DFT results

- Er<sub>5</sub>Tl<sub>3</sub> (space group I4/mcm, tetragonal), (102) surface plane: r²SCAN+rVV10 surface energy 1.28 J/m2
- As<sub>2</sub>Co<sub>2</sub>O<sub>5</sub> (space group P-1, triclinic): r²SCAN+U volume 13.5 Å³/atom
- gadolinium pyrosilicate (space group P2<sub>1</sub>/c, monoclinic), interstitial selenium atom (Se<sub>i</sub>): r²SCAN (remark: for that concentration alone) binding energy of one added Se atom -3.94 eV
- Pt<sub>4</sub>Zr<sub>3</sub> (space group R-3, rhombohedral), (3-2-12) surface plane: r²SCAN surface energy 1.73 J/m2
- 6H-BaFeO<sub>3</sub>: r²SCAN+rVV10 energy of formation -2.32 eV/atom
- Bi<sub>2</sub>Ti (space group I4/mcm, tetragonal), (312) surface plane: r²SCAN work function 4.20 eV
- AsGe<sub>2</sub>Te<sub>3</sub> (space group Immm, orthorhombic): r²SCAN+rVV10 bulk modulus 60 GPa
- indium niobate (space group P2/c, monoclinic): HSE calculated least direct gap 5.02 eV, density 6.26 g/cm³, energy above competing phases -42 meV/atom
- Ge<sub>4</sub>La<sub>3</sub>Ru<sub>2</sub> (space group C2/m, monoclinic): r²SCAN+rVV10 net moment 0.00 μB/atom
- Sr2GeSe4 (space group Ama2): r²SCAN+rVV10 energy of formation -1.51 eV/atom
- O<sub>47</sub>Pt<sub>8</sub>Sr<sub>8</sub>Te<sub>9</sub> (space group P1, triclinic), non-spin-polarized: r²SCANh volume 14.4 Å³/atom
- LaBi3Te6 (space group P21/m): r²SCAN+rVV10 volume 35.8 Å³/atom
- AlSiTe (space group R-3m, rhombohedral): r²SCAN volume 28.0 Å³/atom
- α-zinc sulfate: HSE calculated least direct gap 6.33 eV
- AgMg<sub>2</sub>Nd (space group Fm-3m, cubic): r²SCAN density 5.51 g/cm³, energy above competing phases 124 meV/atom, states at Fermi level 0.38 per eV per atom
- molybdenum monoboride (space group I4<sub>1</sub>/amd, tetragonal): GGA-PBEsol net moment 0.00 μB/atom
- Ca<sub>3</sub>Ga<sub>2</sub>O<sub>12</sub>Si<sub>3</sub> garnet: r²SCAN+rVV10 energy of formation -3.06 eV/atom
- CNSF5 (space group Pnma): r²SCAN+rVV10 net moment 0.00 μB/atom
- Co<sub>5</sub>Ge<sub>2</sub>Mn (space group I4/mmm, tetragonal): r²SCAN largest atomic moment 3.45 μB, magnetisation 1.31 T, size of the spin polarisation at Fermi level 6 %, lead of parallel spins over the best other order 33 meV per magnetic atom
- N<sub>3</sub>TaZn<sub>2</sub> (space group P6<sub>3</sub>mc, hexagonal): r²SCAN volume 12.5 Å³/atom
- InO<sub>2</sub>Sc<sub>3</sub> (space group Pmmn, orthorhombic): r²SCAN density 4.34 g/cm³, energy above competing phases 74 meV/atom, cohesive energy 5.66 eV/atom, states at Fermi level 0.32 per eV per atom
- Ba<sub>7</sub>NbO<sub>16</sub>Sr<sub>8</sub> (space group R-3m, rhombohedral): r²SCAN energy of formation -2.73 eV/atom
- Ti8C4N3 (space group C2/m), (001) surface: the study of adsorption in HSE06 (starting from r²SCAN's structures) adsorption energy of O by HSE06 -2.762 eV
- Co<sub>3</sub>Fe<sub>3</sub>Si<sub>2</sub> (space group R3m, rhombohedral): r²SCAN elongation of the equilibrium shape 1.003, flatness of the equilibrium shape 1, mean surface energy of the equilibrium shape 2.50 J/m², formation energy of a 5 nm particle -0.168 eV per atom, sphericity of the equilibrium shape 0.94
- CaB2C6 (space group Cmmm): r²SCAN+rVV10 net moment 0.00 μB/atom
- GaGe<sub>16</sub>Mg<sub>31</sub> (space group I-43m, cubic): B3LYP density 3.12 g/cm³, energy above competing phases 18 meV/atom
- Ca2V3O8 (space group C2/m), (100) surface, against: GaAs: HSE06, as a correction to r²SCAN+rVV10 ionisation energy by HSE06 3.36 eV, electron affinity by HSE06 0.95 eV
- Ba<sub>8</sub>K<sub>2</sub>O<sub>10</sub> (space group P1, triclinic): r²SCAN+rVV10 shear modulus 25 GPa, Young's modulus 64 GPa
- Fe<sub>4</sub>Ni (space group R-3m, rhombohedral), elements: metals: r²SCAN energy of the cheapest swap of two unlike atoms -0.07 eV
- CrNi<sub>8</sub>O<sub>32</sub>Rh<sub>15</sub> (space group Cm, monoclinic): r²SCAN+U volume 11.0 Å³/atom
- CrGeO<sub>4</sub> (space group I4<sub>1</sub>md, tetragonal), (100) surface plane: r²SCAN surface energy 0.99 J/m2
- Al<sub>12</sub>CdO<sub>24</sub>Se<sub>2</sub>Sr<sub>7</sub> (space group R3m, rhombohedral), (01-12) surface plane: r²SCAN surface energy 1.21 J/m2